First-principles data

Task: estimate the HSE06 hybrid DFT result for TlKS (Pnma).
Answer: average electron effective mass 0.56 m₀

Q: What does SevenNet-l3i5 (machine-learned potential) give for NiAu2CuSn4 (C2/m)?
A: The formation energy from the elements is -0.17 eV atom⁻¹.

Task: estimate the HSE06+D3 result for LaZnGeI (R-3m) (+3.6% biaxial strain in the (0001) plane).
Answer: calculated direct gap Eg,dir 1.020 eV, E(ε) − E(0) 21.99 meV atom⁻¹ and mean in-plane stress (negative in compression) 3.152 GPa

Task: estimate the r2SCANh result for NaNbO3 (P4mm).
Answer: calculated energy band gap 2.98 eV
Measurements on NaNbO3 (Pbcm) find a band gap of 3.48 eV.